SrCa5Au6 in Cmmm by r2SCAN -> avg. Bader charge (Sr) 1.34 e, avg. Bader charge (Ca) 1.39 e, avg. Bader charge (Au) -1.38 e
CeSF in P4/nmm by r2SCAN -> V_zz at the S nucleus -2.37 ×10²¹ V/m², η_Q(S) 0.09, magnitude of the S quadrupole coupling constant 3.98 MHz, highest NQR transition frequency for S 1.99 MHz, V_zz at the F nucleus 1.19 ×10²¹ V/m², η_Q(F) 0.46